Bi₂CuO₄ (bismuth cuprate) (I4/mmm), (100) face, film thickness 5.9 Å by HISS (remark: doubtful: it includes the strain energy of another functional's geometry) → surface energy 0.79 J m⁻²
MgCo₅Ga₄ (P4/mmm), (110) face, film thickness 6.1 Å by HSE06 (remark: doubtful: it includes the strain energy of another functional's geometry) → surface energy 0.58 J m⁻²
α-dicobalt silicide, (110) face, film thickness 5.8 Å by HSE06 (remark: doubtful: it includes the strain energy of another functional's geometry) → surface energy 1.46 J m⁻²
Rb3AuSn4 (Pmmn), (100) surface, 10.6 Å film by r2SCAN+D3(BJ) → surface energy 0.37 J m⁻²
MgAg2SiSSe3 (Cm), (010) surface, 16.2 Å film by r2SCAN+SOC (remark: doubtful: it includes the strain energy of another functional's geometry) → surface energy 0.45 J m⁻²
Ag₂Ga₂SSe₃ (C2), (100) face, film thickness 16.3 Å by rev-vdW-DF2 (remark: doubtful: it includes the strain energy of another functional's geometry) → surface energy 0.73 J m⁻²
Cs2PoI6 (Fm-3m), (111) surface, 13.5 Å film by PBEsol → surface energy 0.06 J m⁻²
Mg₂PdGa₃ (P6₃/mmc), (101̄0) face, film thickness 4.5 Å by r2SCAN → surface energy 0.85 J m⁻²